First-principles data

Formula & Space group & System & Functional & Remark & Result \\
\hline
CH3C(CH2)NH2* → CH2C(CH2)NH2* + H* step on the Ni-terminated δ-Ni2Si(100) slab (axes b < a < c) & - & - & harmonic transition-state theory on r2SCAN+rVV10//rev-vdW-DF2 & the same calculation in rev-vdW-DF2 missed its lab check on barriers & log10 of the forward rate constant in s⁻¹ (200 °C) 4.6; log10 of the forward rate constant in s⁻¹ (300 °C) 6.2; log10 of the forward rate constant in s⁻¹ (400 °C) 7.3; log10 of the backward rate constant in s⁻¹ (300 °C, per site at unit coverages) 7.1; log10 of the reaction probability per collision from the gas (300 °C) 0.0 \\
fragmentation of gaseous Co(NO) into Co⁻ and NO upon electron attachment & - & - & CCSD(T)//ωB97X-D3(BJ) & not checked against measurements; a ground state's spin is unsure; lacks the spin-orbit correction & thermochemical threshold energy at 0 K 0.22 eV \\
clean GaN(0001)-2×2 with Ga adatoms & - & reaction H2(g) → H* + H* (dissociative adsorption; H goes to the Ga adatom and H to the Ga rest atom) at an adatom and the nearest rest atom (bare Ga and bare Ga), 1.05 nm² cell & rev-vdW-DF2//r2SCAN+rVV10 & not checked against measurements & adsorption energy before reaction (negative if bound) -0.11 eV; reaction energy (from the separated reactants to the product) -1.08 eV \\
α-alumina & - & C_O–Va_O, charge -1, spin 1/2, about C1 symmetry, nucleus: Al with 5 O at 1.85 to 1.99 Å, 3.27 Å from the atom with the most spin & DD-PBE0 on HSE06 geometries & the isotropic part lacks core polarization & isotropic ²⁷Al hyperfine coupling a 205 MHz; axial ²⁷Al hyperfine coupling b (A∥ = a + 2b) 12.3 MHz \\
gas-phase dissociative ionization e⁻ + MoCp(OMe)2 → MoCp(OMe)⁺ + OCH3 + 2 e⁻ & - & - & r2SCAN-D4//ωB97X-D3(BJ) & not checked against measurements & thermochemical threshold energy at 0 K 9.04 eV \\
rhombohedral BaTiO3 & R3m & interstitial Cl & r²SCAN & a lower state may be missing; the guest may have taken a host atom's site; the spin is unsure & unpaired electrons (charge +1) 0.0; unpaired electrons (charge -1) 0.0 \\
amorphous InGaZnO4 & - & O atom (bonded to 1 In, 2 Ga and 1 Zn; 3.96 Å from the defect) at interstitial H (charge -1; as H on metal; nearest metals Ga at 1.6 Å, Ga at 2.1 Å, Zn at 3.3 Å, In at 3.3 Å and Ga at 3.3 Å) & HSE06 on r2SCAN geometries & such values missed their lab check; a learned potential made the glass; usually not the lowest form at this charge & quadrupole coupling C_Q of ¹⁷O -3.63 MHz \\
amorphous Si3N4 with 4.3 NH2 and 4.3 NH per nm² & - & RuO4 adsorbed on a full inhibitor layer of 2,2,6,6-tetramethyl-3,5-heptanedione (enol) (bound by Hthd + NH2* → C11H19O2* + NH3; 1.7 per nm²), less one molecule per cell,, 1.16 nm² cell & transition-state theory on rev-vdW-DF2//r2SCAN+rVV10 & not checked against measurements; one patch of a glass that a learned potential made; the reference layer relaxed to a lower form; the slab has a lower form; with estimated vibrations & Arrhenius activation energy of molecular desorption (250 °C) 0.55 eV; log10 of the rate constant of molecular desorption in s⁻¹ (150 °C) 8.8; log10 of the rate constant of molecular desorption in s⁻¹ (250 °C) 10.1; log10 of the rate constant of molecular desorption in s⁻¹ (350 °C) 10.9 \\